DFT results

With rev-vdW-DF2, we obtain for As2P4Si4W (P-6m2) a density ρ of 4.25 g cm⁻³ and an energy relative to the most stable decomposition products of 33 meV per atom.
With r2SCAN, we obtain for cadmium beryllium telluride (CdBeTe2) (P-4m2) a density ρ of 5.49 g cm⁻³, an energy relative to the most stable decomposition products of 59 meV per atom and a cohesive energy of 2.81 eV per atom.
Experiment gives HgIn2S4 (Fd-3m) a density of 5.79 g/cm³ (spinel). Calculations on mercury indium sulfide (HgIn2S4) (Fd-3m) with r²SCAN+rVV10 yield a density ρ of 5.74 g cm⁻³, an energy relative to the most stable decomposition products of -32 meV per atom and a cohesive energy of 3.27 eV per atom.
Calculations on Be4H21Si11 (P-1) with r2SCAN yield a density ρ of 1.10 g cm⁻³, an energy relative to the most stable decomposition products of 46 meV per atom and a cohesive energy of 3.20 eV per atom.